An O atom (neighbours Zn at 1.99 Å (which has 4 O), In at 2.13 Å (5 O), In at 2.29 Å (5 O), In at 2.37 Å (6 O)) in InGaZnO₄ quenched into the amorphous state at 270 K ps⁻¹ (pristine structure from quench run 3, 1 eV line broadening, absolute energy scale set by the measured peak of ZnO) was studied in r2SCAN with a full core hole (remark: such values missed their lab check; a learned potential made the glass), where its O K-edge onset energy (σ = 0.25 Mb) equals 531.41 eV, its O K-edge XAS intensity-weighted average energy (IWAE, 528–548 eV) equals 537.97 eV, its X-ray absorption peak energy Ep (O K edge, 1st of 4 peaks) equals 533.1 eV, its photon energy of O K-edge absorption peak 2 of 4 equals 535.9 eV, its O K-edge absorption peak energy (3rd of 4 peaks) equals 538.0 eV and its energy position of peak 4 of 4 in the O K-edge X-ray absorption near-edge structure equals 544.6 eV.